Computed values

At the HSE06 on r2SCAN geometries level, In2O3 (cubic, Ia-3) with a substitutional Re content of 9.5×10²⁰/cm³ (3.12% of In lattice sites) (charge-neutral periodic doping, site bonded to 6 oxygen atoms, cell fixed to the undoped r2SCAN lattice, dopant site symmetry -3, no spin-orbit interaction) (remark: not checked against measurements) shows a calculated majority-channel Re d gap-level centroid, E − E_VBM of 1.33 eV, a calculated lower edge of the majority-spin in-gap Re d band relative to the VBM of 1.21 eV, a calculated top of the majority-spin Re d level in the gap above the valence band edge of 1.38 eV, a majority-spin in-gap Re d level occupation of 100 % and a share on Re of the majority-spin Re d level in the gap of 64 %.